W$_{2}$SeTe$_{3}$ (space group Pm, monoclinic), 2D slab, 1-layer | DFT-LDA | electronic DOS in a window of about ±0.2 eV centered on the Fermi energy: 0.191 states/eV per atom
SnScBa$_{2}$O$_{6}$ (space group Fm$\bar{3}$m, cubic), Bi substituting for Sn, 1 of 4 replaced | r2SCAN meta-GGA | electronic DOS in a window of about ±0.4 eV centered on the Fermi energy: 0.651 states/eV per atom
orthorhombic molybdenum hemicarbide, (1 1 0)-oriented surface, 3.7 Å slab | r2SCAN meta-GGA | surface energy σ: 2.97 J m⁻²
MgCd2SnO4 (space group Amm2), neutral Mg-on-Cd antisite, 32-atom cell, from the pure elements | PBEsol+D3(BJ) (remark: doubtful: it includes the strain energy of another functional's geometry) | formation enthalpy: -3.05 eV
Cu$_{4}$Ca$_{3}$Si$_{2}$ (space group C2/m, monoclinic), neutral Si antisite on the Cu site (next to 2 Cu and 1 Si), 27-atom cell, μ$_{i}$ = μ$_{i}$(pure element) | HSE06 hybrid DFT (remark: doubtful: it includes the strain energy of another functional's geometry) | formation enthalpy: -0.82 eV
AlNi$_{2}$Nb (space group P4/mmm, tetragonal), (1 1 0)-oriented surface, 17.6 Å slab | optB88-vdW | electronic DOS in a window of about ±0.2 eV centered on the Fermi energy: 0.670 states/eV per atom
Cu$_{4}$YLaSi$_{4}$ (space group Cmmm, orthorhombic) | HSE12s | volume: 16.6 Å3/atom
Al$_{3}$Ga$_{3}$N$_{2}$P$_{4}$ (space group Pm, monoclinic), Pb substituting for Ga (next to 3 N), 1 of 6 replaced | DFT (PBEsol) | calculated energy gap between occupied and unoccupied states: 0.000 eV
InZr$_{4}$Sc (space group C2/m, monoclinic), Hf substituting for Sc, 1 of 6 replaced | HSE06 hybrid DFT | substitutional energy: 0.63 eV
WMoCuYO$_{8}$ (space group P1, triclinic) | r2SCAN meta-GGA | crystallographic density D$_{x}$: 6.072 g cm⁻³ | average nearest-neighbor distance: 1.868 angstrom | length of lattice vector a: 4.987 angstrom | unit-cell parameter b: 6.021 angstrom | lattice constant c: 6.029 angstrom | mean W–neighbor distance (6 nearest neighbors): 1.963 angstrom
Al$_{2}$Ga$_{3}$P$_{3}$Sb$_{2}$ (space group Imm2, orthorhombic) | r2SCAN meta-GGA | volume: 23.6 Å3/atom
Mo$_{4}$VSi$_{3}$, (101) thin film, ca. 11 Å thick, in the ordered crystal's own setting, outermost Mo sites occupied by Nb | HISS | calculated band gap: 0.00 eV
LiInI4O12 (space group P-1) | HSE06+D3 | length of lattice vector a: 4.865 angstrom | unit-cell parameter b: 6.494 angstrom | lattice constant c: 8.575 angstrom | crystallographic density D$_{x}$: 5.055 g cm⁻³ | average nearest-neighbor distance: 1.833 angstrom | mean interlayer d-spacing: 8.541 angstrom
Zn$_{3}$Ru (space group I4/mmm, tetragonal) | HSE06 hybrid DFT | electronic DOS in a window of about ±0.2 eV centered on the Fermi energy: 0.318 states/eV per atom
InNaP (space group C2/m, monoclinic), neutral Na vacancy, 36-atom cell, μ$_{i}$ = μ$_{i}$(pure element) | r2SCAN meta-GGA | formation enthalpy: 1.53 eV
Sn2GeSi (space group P21/m), (001) surface, 14.0 Å film, hydrogen-capped | HSE12s | E$_{vac}$ − E$_{CBM}$: 3.81 eV